Computed values

orthorhombic LaTeI (space group Pmmn) / HSE / V/N: 49.1 A^3/atom
monoclinic CaCd2Te3 (space group Cc) / r2SCAN+rVV10 / V/N: 37.5 A^3/atom
monoclinic SrSI (space group C2/m), P_S defect / the study of a defect (r2SCAN+rVV10, against HSE06's band edges) / defect formation energy for a midgap Fermi level, minimized over the allowed atomic chemical potentials: 3.79 eV
orthorhombic ScFe6Al6 (space group Immm) / r²SCAN / V/N: 13.7 A^3/atom
triclinic Ba7MnAl16O32 (space group P1) / r²SCAN / crystal density: 3.94 g/cm3 / ΔE vs. competing phases: 28 meV/atom / crystal binding energy relative to isolated atoms: 6.21 eV atom⁻¹
orthorhombic Ir2Si (space group Pnma), (111) face / DFT-LDA / electron work function: 5.30 eV
cubic AgAsF6 (silver hexafluoroarsenate) (space group Fm-3m) / r2SCAN+rVV10 / formation energy from the elements: -2.05 eV atom⁻¹
orthorhombic SrSbF5 (space group Pbcm) / r2SCAN+rVV10 / net magnetic moment μ: 0.00 μB per atom